Calculated properties

| Crystal | Functional | Remark | Result |
|---|---|---|---|
| tetragonal AgAlS$_2$(101) covered by tetragonal Ba$_2$SnO$_4$(001) | r2SCAN+rVV10 | - | work of separation 0.939 J/m²; shortest distance across 1.71 Å; interface dipole -2.71 eV |
| orthorhombic Sr$_2$Ge(100) covered by cubic ZnS(110), coincidence cell 2 | r2SCAN+rVV10 | - | work of separation 1.01 J/m²; shortest distance across 2.24 Å; interface dipole 1.48 eV |
| cubic K₂PtCl₆ (110)/tetragonal BaTiO₃ (110) interface | r2SCAN+rVV10 | - | work of separation 0.523 J/m²; shortest distance across 2.62 Å; interface dipole -0.152 eV |
| cubic InP(111)A covered by hexagonal ScB$_2$(0001), coincidence cell 2 | r2SCAN+rVV10 | this method failed a lab check: work of separation | work of separation 2.60 J/m² |
| Fm-3m Pd(100) on Fm-3m ScAs(100) | r2SCAN+rVV10 | - | work of separation 3.32 J/m²; shortest distance across 2.65 Å; contact potential 0.855 eV |
| tetragonal W$_2$B(001) covered by hexagonal NiSb(10$\bar{1}$1) | r2SCAN+rVV10 | - | work of separation 3.92 J/m²; shortest distance across 2.37 Å; contact potential -0.763 eV |
| Fm-3m NbC(100) on P21/c Ca3WO6(10-1) | r2SCAN+rVV10 | this method failed a lab check: work of separation | work of separation 1.70 J/m² |
| film of Tl(0001) on Sn-terminated Ti$_2$SnC(0001) (211 MAX type) | r2SCAN+rVV10 | - | work of separation 1.06 J/m²; work of adhesion (at most twice the metal's surface energy) 0.938 J/m²; contact angle 0 degrees; spacing 2.92 Å |
| hexagonal Nb$_2$AlC(10$\bar{1}$0) covered by delafossite PtCoO$_2$(01$\bar{1}$2) | r2SCAN+rVV10 | - | work of separation 2.32 J/m²; shortest distance across 2.07 Å; contact potential 0.825 eV |
| PbFCl-type LaSF(001) covered by cubic C(100) | r2SCAN+rVV10 | - | work of separation 1.75 J/m²; shortest distance across 1.78 Å |
| hexagonal GaN(11$\bar{2}$0) covered by fcc Pd(110), coincidence cell 2 | r2SCAN+rVV10 | this method failed a lab check: work of separation | work of separation 2.30 J/m² |
| rhombohedral GeSb$_2$Te$_4$(0001) covered by bcc Nb(110) | r2SCAN+rVV10 | this method failed a lab check: work of separation | work of separation 2.39 J/m² |
| cubic CsPbBr$_3$(100) covered by cubic PbS(100) | r2SCAN+rVV10 | - | work of separation 0.503 J/m²; shortest distance across 2.95 Å; interface dipole -0.456 eV |
| cubic Si(100) covered by tetragonal CaHI(001) | r2SCAN+rVV10 | - | work of separation 0.321 J/m²; shortest distance across 3.74 Å; interface dipole -0.416 eV |
| rhombohedral Ba$_2$PCl(0001) covered by orthorhombic Bi$_2$O$_2$S(021) | r2SCAN+rVV10 | - | work of separation 0.307 J/m²; shortest distance across 2.66 Å; interface dipole -0.508 eV |
| orthorhombic SrCaSi(100) covered by fcc Au(111) | r2SCAN+rVV10 | this method failed a lab check: work of separation | work of separation 1.95 J/m² |
| P213 PdGa(100) on Pm-3m TbZn(100), fit 4 | r2SCAN+rVV10 | - | work of separation 2.78 J/m²; shortest distance across 2.66 Å; contact potential 1.35 eV |
| cubic Cs$_2$SnCl$_6$(110) covered by C-type Gd$_2$O$_3$(110) | r2SCAN+rVV10 | - | work of separation 0.307 J/m²; shortest distance across 2.81 Å; interface dipole -0.578 eV |
| P21 HfZrO4(001) [ferroelectric hafnia (100)] on Fm-3m TbN(100) | r2SCAN+rVV10 | - | work of separation 1.74 J/m²; shortest distance across 2.25 Å; interface dipole 2.27 eV |
| Fm-3m PbSe(111) on P63mc ZnS(10-10) [4H polytype] | r2SCAN+rVV10 | - | work of separation 0.348 J/m²; shortest distance across 2.40 Å; interface dipole -1.01 eV |
| monoclinic Ni$_3$Sn$_4$(100) covered by tetragonal TiGa$_3$(001), coincidence cell 3 | r2SCAN+rVV10 | - | work of separation 2.67 J/m²; shortest distance across 2.35 Å; contact potential -0.0804 eV |
| half-Heusler VFeSb(100) covered by α-Al(110), coincidence cell 4 | r2SCAN+rVV10 | this method failed a lab check: work of separation | work of separation 2.76 J/m² |
| Fm-3m ScS(100) on R-3m Sb2Te3(0001) | r2SCAN+rVV10 | this method failed a lab check: work of separation | work of separation 0.683 J/m² |
| Im-3m Nb(100) on Fm-3m LaTe(100) | r2SCAN+rVV10 | - | work of separation 2.13 J/m²; shortest distance across 3.02 Å; contact potential 0.995 eV |
| hexagonal MnTe(11$\bar{2}$0) covered by tetragonal TaMoN(001) | r2SCAN+rVV10 | this method failed a lab check: work of separation | work of separation 0.869 J/m² |
| scheelite-type SrZnF$_4$(001) covered by cubic ZnS(100) | r2SCAN+rVV10 | - | work of separation 0.949 J/m²; shortest distance across 2.10 Å; interface dipole 1.05 eV |
| tetragonal ZnF$_2$(100) covered by β-TeO$_3$(10$\bar{1}$1) | r2SCAN+rVV10 | - | work of separation 1.77 J/m²; shortest distance across 1.88 Å; interface dipole 1.75 eV |
| cubic BaSnO$_3$(110) covered by cubic CdTe(110), coincidence cell 2 | r2SCAN+rVV10 | - | work of separation 0.600 J/m²; shortest distance across 2.06 Å; interface dipole -0.470 eV |
| Td-TaIrTe$_4$(001) covered by cubic NiAl(110) | r2SCAN+rVV10 | - | work of separation 0.783 J/m²; shortest distance across 2.48 Å; contact potential 0.354 eV |
| hexagonal Ru(10$\bar{1}$0) covered by hexagonal MoC(10$\bar{1}$0) | r2SCAN+rVV10 | - | work of separation 5.43 J/m²; shortest distance across 2.09 Å; contact potential 0.846 eV |
| HfO$_2$(001) [Pbca] covered by rhombohedral GaF$_3$(01$\bar{1}$2), coincidence cell 3 | r2SCAN+rVV10 | - | work of separation 1.73 J/m²; shortest distance across 1.91 Å; interface dipole 0.619 eV |
| cubic AlP(100) covered by TiSi2-type RuAl$_2$(001) | r2SCAN+rVV10 | - | work of separation 1.86 J/m²; shortest distance across 2.32 Å; interface dipole 0.0241 eV |